DFT results

formula & space group & case & method & work function [eV] & measured \\
\hline
Si6TaVW & I4mm & (110) slab, 9.0 Å film & BLYP & 3.62 & - \\
Lu (lutecium) & P63/mmc & (0001) slab, 5.5 Å film & DFT-PBE & 3.24 & Lu (hcp, P63/mmc): work function = 3.3 eV \\